Crystal & Symmetry & Case & Theory & Remark & E$_{surf}$ [J/m2] \\
\hline
AgAs$_{2}$(001) surface & #14 & 3.9 Å film & PET-OMat-S (machine-learned potential) & - & 0.45 \\
Au$_{2}$Al(010) surface & #36 & 4.4 Å film & BEEF-vdW & doubtful: it includes the strain energy of another functional's geometry & 0.80 \\
Ag$_{2}$Al(100) surface & #15 & 14.2 Å film & LDA & doubtful: it includes the strain energy of another functional's geometry & 1.33 \\
Fe$_{4}$Ge(110) surface & #87 & 8.7 Å film & r²SCAN & doubtful: it includes the strain energy of another functional's geometry & 2.73 \\